Computed values

Formula & Space group & System & Theory & ε∞ (isotropic average) & Polarization-averaged long-wavelength refractive index \\
\hline
NbSbP2O10 & P4mm, no. 99 & (001) in-plane biaxial strain of +1.6% & r²SCAN & 3.756 & 1.938 \\